First-principles data

formula & space group & functional & bulk elastic modulus [GPa] \\
\hline
NiPt$_{2}$Mo$_{3}$Si$_{3}$ & P3m1 & DFT (PBEsol) & 189 \\